Calculated properties

Crystal, Space group, Method, Remark, Highest optical phonon frequency at Γ [cm-1]
orthorhombic Ca2MgCrN4, Pmn21, r2SCAN meta-GGA, without LO-TO splitting, 907